Computed values

compound & space group & method & result \\
\hline
ReBrCl6 & No. 15 & r²SCAN+rVV10 & number of electrons in occupied 5d states per Re atom 4.8; VBM-referenced center of mass of the occupied Re 5d partial DOS -3.91 eV; number of electrons in occupied 4p states per Br atom 4.9; VBM-referenced center of mass of the occupied Br 4p partial DOS -2.30 eV; number of electrons in occupied 3p states per Cl atom 5.2; VBM-referenced center of mass of the occupied Cl 3p partial DOS -3.06 eV \\
NbRh6In5 & No. 65 & DFT (r2SCAN) & number of electrons in occupied 5p states per In atom 2.1; E_F-referenced center of mass of the occupied In 5p partial DOS -4.13 eV \\
KVO(PO4) & Pna21 & r²SCAN+U & number of electrons in occupied 2p states per O atom 5.0; VBM-referenced center of mass of the occupied O 2p partial DOS -3.91 eV \\
CuFeIrS4 & No. 74 & DFT (r2SCAN) & number of electrons in occupied 3p states per S atom 4.6; E_F-referenced center of mass of the occupied S 3p partial DOS -4.27 eV \\
C32H18F4 & No. 2 & r²SCAN+rVV10 & number of electrons in occupied 2p states per C atom 2.7; VBM-referenced center of mass of the occupied C 2p partial DOS -5.29 eV; number of electrons in occupied 1s states per H atom 0.7; VBM-referenced center of mass of the occupied H 1s partial DOS -6.31 eV; number of electrons in occupied 2p states per F atom 5.2; VBM-referenced center of mass of the occupied F 2p partial DOS -6.33 eV \\
CaGe2S4 & No. 62 & DFT (r2SCAN) & number of electrons in occupied 4s states per Ge atom 1.6; VBM-referenced center of mass of the occupied Ge 4s partial DOS -7.88 eV; number of electrons in occupied 4p states per Ge atom 1.9; number of electrons in occupied 3p states per S atom 4.8; VBM-referenced center of mass of the occupied S 3p partial DOS -2.78 eV \\
C11H10F3IN2O3S & P-1 & r²SCAN+rVV10 & number of electrons in occupied 2p states per C atom 2.7; VBM-referenced center of mass of the occupied C 2p partial DOS -4.90 eV; number of electrons in occupied 1s states per H atom 0.7; VBM-referenced center of mass of the occupied H 1s partial DOS -5.72 eV; number of electrons in occupied 2p states per O atom 4.9; VBM-referenced center of mass of the occupied O 2p partial DOS -2.57 eV \\
K3Rh2O6 & No. 148 & DFT (r2SCAN) & number of electrons in occupied 3p states per K atom 5.9; E_F-referenced center of mass of the occupied K 3p partial DOS -12.81 eV; number of electrons in occupied 4d states per Rh atom 6.8; E_F-referenced center of mass of the occupied Rh 4d partial DOS -3.85 eV; number of electrons in occupied 2p states per O atom 4.9; E_F-referenced center of mass of the occupied O 2p partial DOS -3.08 eV \\